Simulation summary

At the DD-r2SCAN level, an O interstitial in alpha-quartz O₂Si (P3₂21, No. 154) (lowest-energy configuration for each charge state) (remark: not checked against measurements) shows a lowest principal elastic dipole moment at charge -2 and E_F = E_v (positive sign: defect expands the lattice) of -0.8 eV, a middle eigenvalue of the elastic dipole tensor, charge state -2, E_F at the valence band maximum (positive for lattice expansion) of 8.7 eV and a largest principal value of the elastic dipole tensor in charge state -2 with the Fermi level at the VBM (positive for lattice expansion) of 9.8 eV. According to optB88-vdW//r2SCAN+rVV10, the reaction EtI → I* + C2H5* (EtI = iodoethane) on clean molybdenum (110) surface (1.12 nm² periodic slab model) (remark: not checked against measurements) has a ΔE_r for forming the adsorbed products from the non-interacting reactants of -3.26 eV. According to RPBE//rev-vdW-DF2, the reaction CH₂N(a) → CH₂(a) + N(a) on Al-terminated γ-TiAl(110) (remark: not checked against measurements) has an energy of reaction with all species adsorbed separately of -0.85 eV. According to transition-state theory with Eckart tunneling on ωB97M-V//ωB97X-D3(BJ), the gas-phase protolysis WH2Cp2 + HCOOH → WH2(HCOO)Cp + CpH (remark: this method missed its lab check on rates) has a base-10 logarithm of the limiting high-pressure rate constant k_∞ in cm³ molecule⁻¹ s⁻¹ at 100 °C of -34.0, a base-10 logarithm of the limiting high-pressure rate constant k_∞ in cm³ molecule⁻¹ s⁻¹ at 200 °C of -29.9, a base-10 logarithm of the limiting high-pressure rate constant k_∞ in cm³ molecule⁻¹ s⁻¹ at 300 °C of -27.2 and a base-10 logarithm of the limiting high-pressure rate constant k_∞ in cm³ molecule⁻¹ s⁻¹ at 400 °C of -25.2. According to HSE06-D3//r2SCAN+rVV10, CN adsorbed on hydroxylated α-Al2O3(0001), with 15.3 bridging OH per nm² (coverage 0.73 per nm², intact) (remark: not checked against measurements) has an adsorption energy, negative when adsorption is favourable of -1.19 eV. According to rev-vdW-DF2, CH3N(CH3)CH2CHN(CH2)CH3 adsorbed on Si-terminated NiSi2(111) has an adsorbate net charge from Bader charge analysis of -1.02 e, an adsorption-induced work function shift Δφ for a surface area of 1.15 nm² per adsorbate of -0.90 eV and a wavenumber of the stiffest harmonic adsorbate mode of 3013 cm⁻¹. At the ωB97M-V without VV10//ωB97X-D3(BJ) level, gaseous IO2 (name: iodine dioxide) (remark: not checked against measurements) shows a mean static electronic polarisability of 6.35 Å3. According to LAK, PRuZr (Pnma, No. 62) (at the r2SCAN equilibrium geometry, lattice constants ordered b < a < c) has a ρ₀λ product along a (constant mean free path approximation) of 21.2 ×10⁻¹⁶ Ω m², a (ρ₀λ)_b, constant mean free path of 18.3 ×10⁻¹⁶ Ω m², a ρ₀λ product along c (constant mean free path approximation) of 14.3 ×10⁻¹⁶ Ω m² and a ratio λ/⟨σ⟩ of mean free path to direction-averaged conductivity (constant λ) of 17.5 ×10⁻¹⁶ Ω m².